Calculations on a fluorine-on-oxygen substitution neighboring a calcium-on-zirconium substitution (FO–CaZr) in monoclinic O2Zr in P2_1/c (lowest formation energy configuration for each q) with DFT (r2SCAN) (remark: not checked against measurements) yield a lowest principal value of the defect elastic dipole, q = -1, Fermi energy at the valence-band maximum (expansion positive) of 5.7 eV, an elastic dipole tensor, middle principal component, q = -1, E_F at VBM, positive if the defect expands the lattice of 7.3 eV and a largest principal value of the elastic dipole tensor in charge state -1 with the Fermi level at the VBM (positive for lattice expansion) of 13.4 eV.
Calculations on an oxygen vacancy neighboring a strontium-on-hafnium substitution (VO–SrHf) in ferroelectric orthorhombic HfO2 (lowest formation energy configuration for each q) with DD-r2SCAN (remark: not checked against measurements) yield a lowest principal value of the defect elastic dipole, q = -2, Fermi energy at the valence-band maximum (expansion positive) of 11.2 eV, an elastic dipole tensor, middle principal component, q = -2, E_F at VBM, positive if the defect expands the lattice of 17.1 eV and a largest principal value of the elastic dipole tensor in charge state -2 with the Fermi level at the VBM (positive for lattice expansion) of 21.0 eV.